Calculated properties

According to DFT (r2SCAN), CaY2Cu4Ga2 in C2/m, No. 12 has a CIELAB lightness L* of 83, a CIELAB red-green coordinate a* of -2, a CIE 1976 b* coordinate of 12 and a CIE 1976 a,b chroma of 13.
At the DFT (r2SCAN) level, Ba2Mg3In4Ga in P-4m2, No. 115 shows a plasma frequency of 4.18 eV, a r.m.s. Fermi speed of 7.05 ×10⁵ m/s, a ρ·λ of 21.1 ×10⁻¹⁶ Ω m², a lowest free-carrier plasma energy of 2.48 eV, a largest principal plasma frequency of 4.81 eV and a resistivity scaling figure of merit ρλ for the best axis of 16.3 ×10⁻¹⁶ Ω m².